Computed values

Q: What does PBEsol give for a neutral fluorine vacancy (V_{F}) in KOsF₆ (potassium hexafluoroosmate(V)) in R3̄ (24-atom cell)?
A: The calculated gap between filled and empty levels is 0.157 eV.

Q: What does rev-vdW-DF2 give for silicon replacing arsenic (Si_{As}) (next to 2 Al and 2 In) in In₂AlAs₃ in C222₁ (1 in 12)?
A: The calculated gap between filled and empty levels is 0.000 eV.

Task: estimate the PBEsol result for neutral nickel on the scandium site (Ni_{Sc}) (next to 6 Br) in Sc₇NiBr₁₂ in R3̄ (40-atom cell).
Answer: calculated gap between filled and empty levels 0.000 eV

Q: What does GAM give for germanium replacing arsenic (Ge_{As}) in ordered In₀.₂₅Ga₀.₇₅As₀.₅Sb₀.₅ in Cmm2 (25% Ge)?
A: The calculated gap between filled and empty levels is 0.000 eV.

Q: What does HSE06 give for arsenic replacing silicon (As_{Si}) (site 5 of 7) in Si₁₁C in Pmm2 (1 in 44)?
A: The calculated gap between filled and empty levels is 0.000 eV.

Q: What does HSE12s give for silver replacing cadmium (Ag_{Cd}) in CdGeN₂ (cadmium germanium nitride) in I4̄2d (6.25% Ag)?
A: The calculated gap between filled and empty levels is 1.329 eV, the net spin moment of the cell is 1 μB and the largest spin moment on one atom is 0.334 μB.

Task: estimate the SOGGA result for ordered In₀.₂₅Ga₀.₇₅Sb in R3m.
Answer: calculated gap between filled and empty levels 0.000 eV

Q: What does DD-r²SCANH give for lead replacing gold (Pb_{Au}) in K₃Au₃As₂ in R3̄m (1 in 12)?
A: The calculated gap between filled and empty levels is 0.000 eV.

Q: What does HSE06 give for Sb substituting for Ge in GeClBr in Pmn21 (1 in 8)?
A: The calculated gap between filled and empty levels is 0.987 eV, the net spin moment of the cell is 1 μB and the largest spin moment on one atom is 0.466 μB.

Task: estimate the HSE06 result for mercury replacing gold (Hg_{Au}) in Ag₃AuSe₂ in I4₁32 (1 in 4).
Answer: calculated gap between filled and empty levels 0.000 eV

Task: estimate the PBEsol+D3(BJ) result for ordered In₀.₆₂₅Ga₀.₃₇₅P₀.₅As₀.₅ in P3m1 (remark: doubtful: the result may owe much to the strain of another method's geometry).
Answer: calculated gap between filled and empty levels 0.055 eV

Q: What does HSE06 give for antimony replacing tin (Sb_{Sn}) in CaLaAuSn in F4̄3m (1 in 8)?
A: The calculated gap between filled and empty levels is 0.000 eV and the largest spin moment on one atom is 0.046 μB.

Task: estimate the HSE12s result for GdCu4In in F-43m.
Answer: calculated gap between filled and empty levels 0.000 eV

Q: What does PBEsol give for chlorine replacing sulfur (Cl_{S}) in Ag₃VSSe₃ in R3m (1 in 4)?
A: The calculated gap between filled and empty levels is 0.000 eV.

Q: What does mBEEF give for gold replacing mercury (Au_{Hg}) (site 2 of 2) in ordered Cd₀.₂₅Hg₀.₇₅Te in P4̄m2 (1 in 12)?
A: The calculated gap between filled and empty levels is 0.000 eV.

Q: What does HSE06+D3(BJ) give for a neutral sulfur vacancy (V_{S}) (site 1 of 8) in TiSn₃S₈ in P3m1 (48-atom cell)?
A: The calculated gap between filled and empty levels is 0.805 eV, the net spin moment of the cell is 2 μB and the largest spin moment on one atom is 0.601 μB.

Q: What does r²SCAN+rVV10 give for a neutral Se vacancy (site 2 of 4) in Mo4SSe4Te3 in Cm (24-atom cell)?
A: The calculated gap between filled and empty levels is 0.000 eV.

Q: What does PBEsol give for Zn substituting for Al in Mn2CoAl in F-43m (12.5% Zn) (remark: doubtful)?
A: The calculated gap between filled and empty levels is 0.000 eV.

Task: estimate the optPBE-vdW result for a neutral iodine vacancy (V_{I}) (site 2 of 2) in Na₂TlSbI₆ in R3 (30-atom cell).
Answer: calculated gap between filled and empty levels 0.586 eV

Q: What does r2SCAN give for the neutral lead self-interstitial (Pbᵢ) in ordered PbSe₀.₅Te₀.₅ in Pmmn (32-atom cell)?
A: The calculated gap between filled and empty levels is 0.000 eV.

Q: What does RS-DDH give for tungsten replacing cadmium (W_{Cd}) in cadmium silicon diphosphide chalcopyrite (1 in 8)?
A: The calculated gap between filled and empty levels is 0.812 eV.

Q: What does HISS give for SrMnF₅ in C2/c (remark: not the ground state)?
A: The calculated gap between filled and empty levels is 4.494 eV and the largest spin moment on one atom is 3.459 μB.

Task: estimate the DD-RSH-CAM result for neutral interstitial copper (Cuᵢ) in MoZnInF₆ in P312 (27-atom cell).
Answer: calculated gap between filled and empty levels 2.065 eV, net spin moment of the cell 10 μB and largest spin moment on one atom 2.058 μB

Task: estimate the r2SCAN result for In₆SnP₄As₂Sb in C2 (far pair).
Answer: calculated gap between filled and empty levels 0.000 eV

Task: estimate the GW (G0W0 from r²SCAN) result for a neutral Al vacancy in CaAl2S2Se2 in Cccm (56-atom cell).
Answer: calculated gap between filled and empty levels 1.423 eV

Q: What does MVS give for Ge₂As₂Te₅ in P3̄m1?
A: The calculated gap between filled and empty levels is 0.177 eV.

Task: estimate the DSH result for P substituting for S in SrCuSF in P4/nmm (1 in 8).
Answer: calculated gap between filled and empty levels 0.000 eV and largest spin moment on one atom 0.239 μB

Q: What does PBEsol give for neutral selenium on the tellurium site (Se_{Te}) (site 1 of 5) in ordered PbSn₄Se₂.₅Te₂.₅ in P1 (40-atom cell)?
A: The calculated gap between filled and empty levels is 0.021 eV.

Task: estimate the HSE06 result for Zr2Co12GaSi6 in Pm (far pair).
Answer: calculated gap between filled and empty levels 0.000 eV

Q: What does HSE12 give for ordered W₀.₅Mo₀.₅STe in P3̄m1?
A: The calculated gap between filled and empty levels is 0.192 eV.

Task: estimate the HSE06 result for K2RuF2Cl4 in C2/m.
Answer: calculated gap between filled and empty levels 2.225 eV and largest spin moment on one atom 1.344 μB

Q: What does r2SCAN give for a neutral N vacancy (site 1 of 2) in Ga5N2PAs2 in Cm (30-atom cell)?
A: The calculated gap between filled and empty levels is 0.000 eV.